Calculated properties

Compound & Space group & Theory & Remark & Excess enthalpy over a mechanical mixture of I-42m Li2RaGeSe4 and I-42m Li2RaGeTe4 [meV per atom] \\
\hline
Li2RaGeTe3Se & Cm & PBE0-1/3 & doubtful: it includes the strain energy of another functional's geometry & 9.944 \\